## w-AlN, Os_Al, net spin 3 μB at charge -2 and 2 μB at charge -3
HSE06 results
remark: such values missed their lab check
emission width at 0 K (hole capture at charge -3): 0.46 eV

## α-Al₂O₃ (space group #167), Nb_Al, net spin 1 μB at charge +1 and 2 μB at charge 0
HSE06 results
remark: such values missed their lab check
emission width at 0 K (electron capture at charge +1): 0.75 eV
emission width at 0 K (hole capture at charge 0): 0.71 eV

## 2H-WS2 (space group P63/mmc), interstitial H, net spin 1 μB at charge 0 and 0 μB at charge -1
HSE06 results
remark: such values missed their lab check
emission width at 0 K (electron capture at charge 0): 0.13 eV
emission width at 0 K (hole capture at charge -1): 0.11 eV

## diamond cubic Si (space group Fd-3m), Sn on Si's site next to Te on Si's site, net spin 1 μB at charge +1 and 0 μB at charge 0
r2SCAN results
remark: depends on the cell's size; such values missed their lab check
emission width at 0 K (electron capture at charge +1): 0.04 eV
emission width at 0 K (hole capture at charge 0): 0.04 eV

## CuAu-I ordered InGaAs2 (space group P-4m2), Pd on Ga's site, net spin 0 μB at charge +1 and 1 μB at charge 0
HISS results
remark: such values missed their lab check
emission width at 0 K (electron capture at charge +1): 0.09 eV

## α-GaN, Taᵢ, net spin 1 μB at charge +4 and 0 μB at charge +3, in a metastable form at charge +3
DD-r2SCAN results
remark: the same atoms are lower as another defect; an unsure charge correction; such values missed their lab check
emission width at 0 K (electron capture at charge +4): 0.32 eV

## zinc-blende GaP (space group F-43m), Ir on Ga's site, net spin 0 μB at charge +2 and 1 μB at charge +1
r2SCAN results
remark: such values missed their lab check
emission width at 0 K (electron capture at charge +2): 0.14 eV

## alpha-quartz SiO₂, Hᵢ–Ge_Si complex, net spin 1 μB at charge 0 and 0 μB at charge -1
HSE06 results
remark: it has rearranged away from the named sites; one charge is never the lowest (negative U); such values missed their lab check
emission width at 0 K (electron capture at charge 0): 0.57 eV
emission width at 0 K (hole capture at charge -1): 0.57 eV

## 4H-SiC (space group #186), Fe_Si, on the hexagonal site of Si, net spin 5 μB at charge -1 and 4 μB at charge -2
HSE06 results
remark: such values missed their lab check
emission width at 0 K (hole capture at charge -2): 0.38 eV

## hexagonal La₂O₃ (space group #164), Sb_La, net spin 0 μB at charge +2 and 1 μB at charge +1, in a metastable form at charge +2
r2SCAN results
remark: one charge is never the lowest (negative U); such values missed their lab check
emission width at 0 K (electron capture at charge +2): 0.54 eV

## B1 MgO, Rh_Mg, net spin 0 μB at charge +1 and 1 μB at charge 0
HISS results
remark: such values missed their lab check
emission width at 0 K (electron capture at charge +1): 0.88 eV
emission width at 0 K (hole capture at charge 0): 0.78 eV